With DFT-r2SCAN, we obtain for Au2GeMgO4 (space group I-4) a mean atomic volume of 13.9 Å³ per atom.